Simulation summary

Within DFT (r2SCAN), PdTcO4 (space group P2_1/c, No. 14) is found to have a mean distance from Pd to its 6 nearest neighbours of 2.068 Å.

Within WC, a (010) slab of HgAg2GeS3Te (space group Cm, No. 8) (slab thickness = 8.0 Å) is found to have an ionization potential of 5.7 eV.

Neutral fluorine at an interstitial site (F_i) in perovskite VScO3 (40 atoms per supercell) was studied in DFT (r2SCAN), where its calculated widest gap near the Fermi level equals 0.267 eV and its calculated gap between filled and empty levels equals 0.000 eV.

Nickel incorporated on the gold sublattice (NiAu) in Au2YMg (space group Fm-3m, No. 225) (1 of 16 replaced) was studied in MACE-MPA-0 (machine-learned potential), where its substitution energy equals 1.2 eV.

A neutral Cu vacancy (next to 8 Cu and 4 Pt) in FePtCu2 (space group P4mm) (32-atom cell, from the pure elements) was studied in DFT (r2SCAN), where its formation energy equals 1.2 eV.

A neutral hydrogen vacancy defect (Va_H) in a sheet of VSe2H (48 atoms per supercell) was studied in hybrid DFT (HSE06), where its calculated widest gap near the Fermi level equals 1.485 eV, its calculated gap between filled and empty levels equals 1.485 eV, its net spin moment of the cell equals 1 μB and its largest spin moment on one atom equals 0.401 μB.

Within DFT (LDA), cadmium incorporated on the selenium sublattice (CdSe) in β-indium(II) selenide (space group P6_3/mmc, No. 194) (1 of 16 replaced) (remark: doubtful: it includes the strain energy of another functional's geometry) is found to have a substitution energy of 2.5 eV.

Within MS-PBEl, fluorine incorporated on the oxygen sublattice (FO) (site 2 of 2) in Cs4O5At (space group I4, No. 79) (1 of 15 replaced) (remark: doubtful: it includes the strain energy of another functional's geometry) is found to have a substitution energy of -3.2 eV.

Within DFT (LDA), Zr2SSeTe2 (space group Pm, No. 6) (remark: doubtful: it includes the strain energy of another functional's geometry) is found to have a formation energy of -1.2 eV/atom.

Neutral antisite antimony on the germanium sublattice (SbGe) (site 1 of 2) in Ge2Sb4SeTe7 (space group Pm, No. 6) (relative to the pure elements, supercell of 28 atoms) was studied in hybrid DFT (HSE06) (remark: doubtful: it includes the strain energy of another functional's geometry), where its formation energy equals 0.4 eV.

Within DD-RSH-CAM, tetragonal tungstia (space group P4/ncc, No. 130) is found to have a calculated widest gap near the Fermi level of 2.953 eV and a calculated gap between filled and empty levels of 2.953 eV. As measured, WO3 (P21/c) has a band gap of 2.62 eV.

A (110) slab of AlAu4Y5 (space group P4/mmm, No. 123) (slab thickness = 7.5 Å) was studied in GAM (remark: doubtful: it includes the strain energy of another functional's geometry), where its surface energy equals 1.1 J/m2.

Within hybrid DFT (HSE06), Au2CaSr2 (space group P4/mbm, No. 127) (remark: doubtful: it includes the strain energy of another functional's geometry) is found to have a formation energy of -0.6 eV/atom.

Ga3Al3Ag2Ca2 (space group C2, No. 5) was studied in PET-MAD-S 1.6 (machine-learned potential), where its volume equals 20 Å³/atom.

Within DFT-PBEsol, a neutral Au-on-Sn antisite in Au2CuSnTe4 (space group I-42m) (32-atom cell) is found to have a density of states within about 0.4 eV of the Fermi level of 0.476 states/eV per atom.

Within r2SCAN+SOC, PtPd2Au (space group R-3m) is found to have a calculated band gap of 0.0 eV.

Within vdW-DF3-opt1, PdNiGe (space group P4/nmm) is found to have a density of states within about 0.4 eV of the Fermi level of 0.218 states/eV per atom.

SnNiMn (space group F-43m, No. 216) was studied in r2SCAN+rVV10, where its volume equals 17 Å³/atom.

A neutral selenium vacancy defect (VSe) (site 2 of 3) in Cd4Mg2Se3Te3 (space group Cm, No. 8) (relative to the pure elements, supercell of 36 atoms) was studied in AM05 (remark: doubtful: it includes the strain energy of another functional's geometry), where its formation energy equals 3.3 eV.

Within DFT-PBEsol, GaAlFe6B (space group P-6, No. 174) is found to have an energy of mixing from Fe6Al2B and Fe6Ga2B in the P-62m structure of 0.759 meV/atom.

A (001) slab of Ni4SrP2 (space group P4_2/mnm, No. 136) (slab thickness = 8.7 Å) was studied in r2SCAN+rVV10, where its work function equals 3.6 eV.

NaK7O4 (space group Imm2, No. 44) was studied in r2SCAN+D3(BJ) (remark: doubtful: it includes the strain energy of another functional's geometry), where its energy of mixing from K2O and Na2O in the P42/mnm structure equals 11.96 meV/atom.

A (311) slab of calcium difluoride (space group Fm-3m, No. 225) (slab thickness = 8.2 Å) was studied in DFT (r2SCAN), where its calculated band gap equals 6.3 eV. In the lab, bulk CaF2 (fluorite, Fm-3m) shows a band gap of 12.0 eV.

Within DFT (r2SCAN), the (11-20) surface of Nb3CrAl2C2 (space group P3m1) (7.6 Å film) (remark: doubtful) is found to have a work function of 3.6 eV.